CsK₂Sb₂Br₉ [P3̄m1]; hybrid DFT (HSE06); calculated direct gap E_g^dir: 2.29 eV; calculated SOC-corrected band gap: 2.11 eV; calculated minimum direct band gap with spin-orbit coupling: 2.18 eV
La₂Ni₄AsP₃ [P4̄m2]; DFT (r2SCAN); reflectivity for light of wavelength 450 nm: 45 %; reflectivity for light of wavelength 550 nm: 44 %; reflectivity for light of wavelength 633 nm: 46 %; reflectivity for light of wavelength 650 nm: 47 %
TmCoC [P4₂/mmc]; DFT (r2SCAN); nearest-neighbour Co–C distance: 1.80 Å; nearest-neighbour Tm–C distance: 2.46 Å
La₂FeRu₃ [R3̄m]; r2SCAN + spin-orbit coupling; magnetocrystalline anisotropy constant: 0.44 MJ/m³; magnetic anisotropy ΔE: 0.31 meV per magnetic atom; spin-only magnetisation: 0.40 T
Ba₂InAsSe₅ [Cmc2₁]; r2SCAN+rVV10; energy separation between the two highest valence bands: 0.33 eV
LaFeIn5 [P4/mmm]; DFT (r2SCAN); PDOS(E_F) of lanthanum 5d orbitals per eV per atom of La: 0.37; PDOS(E_F) of lanthanum 4f orbitals per eV per atom of La: 0.092; PDOS(E_F) of iron 3d orbitals per eV per atom of Fe: 0.69; PDOS(E_F) of indium 5s orbitals per eV per atom of In: 0.043; PDOS(E_F) of indium 5p orbitals per eV per atom of In: 0.20
Y₂Ru₂Sn [C2/c]; DFT (r2SCAN); heat of formation: -0.5 eV/atom
Ba₂Pd₅Si₄ [Cmce]; DFT (r2SCAN); avg. Bader vol. (Ba): 25.8 Å^3; avg. Bader vol. (Pd): 20.6 Å^3; avg. Bader vol. (Si): 16.5 Å^3
RbTl₂BrF₂ [P2₁/m]; r2SCAN+rVV10; V/N: 27 Å^3/atom
C₁₂H₁₂Cl₄N₂O₂U [P1̄]; r2SCAN+rVV10; electron mass 24° off the [101̄] direction: 31 m0
LaCoZnGa₂ [P4/mmm]; DFT (r2SCAN); reflectivity for light of wavelength 450 nm: 50 %; reflectivity for light of wavelength 550 nm: 48 %; reflectivity for light of wavelength 633 nm: 50 %; reflectivity for light of wavelength 650 nm: 51 %
Ba₂MnPd₃Sb₄ [P4̄m2]; r2SCAN+rVV10; number of 5p electrons per barium atom in filled states: 6.0; occupied Ba 5p band centre relative to E_F: -13.49 eV; number of 3d electrons per manganese atom in filled states: 5.5; occupied Mn 3d band centre relative to E_F: -3.45 eV; number of 4d electrons per palladium atom in filled states: 9.4; occupied Pd 4d band centre relative to E_F: -3.10 eV
RhSi₂O(PO₄)₃ [P321]; DFT (r2SCAN); bulk modulus B_0: 47 GPa
LiTaO3 [Pnma]; DFT (r2SCAN); EFG V_zz (Li): 0.146 ×10²¹ V/m²; electric field gradient asymmetry η at the lithium nucleus: 0.91; absolute value of eQV_zz/h at the lithium nucleus: 0.141 MHz; highest-frequency Li NQR line: 0.080 MHz; EFG V_zz (Ta): 3.14 ×10²¹ V/m²; electric field gradient asymmetry η at the tantalum nucleus: 0.54
YbRuRhGe₂ [I4̄m2]; DFT (r2SCAN); imaginary dielectric function ε_2 (interband only) at 3 eV: 10; imaginary dielectric function ε_2 (interband only) at 5 eV: 6.7
Tl₂GeOS₂ [P1̄]; r2SCAN+rVV10; nearest-neighbour Ge–O distance: 1.83 Å; nearest-neighbour Ge–S distance: 2.16 Å; nearest-neighbour Tl–S distance: 2.98 Å
Pd₃AgZn₁₂ [P4/mmm]; DFT (r2SCAN); D(E_F): 0.28 per eV per atom
BaAgTe₂ [P4/nmm]; r2SCAN+rVV10; imaginary dielectric function ε_2 (interband only) at 3 eV: 6.7; imaginary dielectric function ε_2 (interband only) at 5 eV: 8.7
MgHfIn₂ [P4/mmm]; DFT (r2SCAN); bare conduction-electron plasma energy E_p: 4.78 eV; lowest of the three principal unscreened plasma energies: 4.63 eV; lowest bulk plasmon energy: 13.36 eV; solar absorptivity of the opaque material: 38 %; luminous transmittance of a 10 nm thick film: 14 %; hyperbolic bandwidth: 0.00 eV
CsCoScTe₃ [Cmcm]; r2SCAN+rVV10; total magnetic moment per atom: 0.0 Bohr magnetons per atom
Hg3MoTe2F6 [C2/m]; hybrid DFT (HSE06); calculated band gap: 1.9 eV
La₅FeRe₃O₁₆ [P1̄]; r2SCAN+U; density of states effective mass for electrons: 6.2 m0; CB effective density of states at 300 K: 3.9e+20 cm^-3; energy distance to the next-lowest conduction band with the same spin orientation: 0.01 eV; energy offset to the CBM of the other spin channel: 0.05 eV; m_h*: 5.8 m0; valence band DOS mass: 2.8 m0
Zr₂TaFe [P4mm]; DFT (r2SCAN); local magnetic moment on Ta: -0.24 μB; local magnetic moment on Fe: 1.78 μB
BaAl2Br8 [P2/c]; r2SCAN+rVV10 shifted to the HSE06 gap; direct optical absorption onset E_onset at 1 μm⁻¹: 5.74 eV; calculated absorption onset energy minus bandgap: 0.28 eV; direct optical absorption onset E_onset at 10 μm⁻¹: 6.32 eV; direct optical absorption coefficient α at λ = 589 nm: 0.00 per μm; ideal solar cell efficiency η (thickness L = 0.5 μm, direct absorption): 0.0 %
BaMg2V2O8 [R-3]; DFT (r2SCAN); m_e* (∥ ab): 5.8 m0; effective electron mass in the c direction: 14 m0
ScPtIn₂ [Cmcm]; DFT (r2SCAN); stiffness coefficient c11: 139 GPa; stiffness coefficient c12: 82.8 GPa; stiffness coefficient c13: 109 GPa; stiffness coefficient c22: 167 GPa; stiffness coefficient c23: 85.5 GPa; stiffness coefficient c33: 121 GPa
Tl2HgThBr6 [R3]; r2SCAN+rVV10 shifted to the HSE06 gap; static index of refraction (electronic only): 1.96; ε_∞: 3.86; refractive index at a wavelength of 589 nm: 2.04; long-wavelength refractive-index anisotropy: 0.073; 589 nm birefringence: 0.091; Abbe number V_d: 17
Sc₅Au [C2/m]; DFT (r2SCAN); D(E_F) with spin-orbit interaction: 0.89 per eV per atom
Hg₃Ta₂(SO₄)F₁₀ [Fdd2]; r2SCAN+rVV10; heat of formation: -2.5 eV/atom
ZnNi₂WO₆ [R3]; r2SCAN+U; m_e* (∥ ab): 3.7 m0; effective electron mass in the c direction: 12 m0
CaAgAuIn [F-43m]; DFT (r2SCAN); D(E_F): 0.38 per eV per atom
Pd₆PtGa [P4/mmm]; DFT (r2SCAN); EFG V_zz (Ga): -1.21 ×10²¹ V/m²; electric field gradient asymmetry η at the gallium nucleus: 0.00; absolute value of eQV_zz/h at the gallium nucleus: 5.02 MHz; highest-frequency Ga NQR line: 2.51 MHz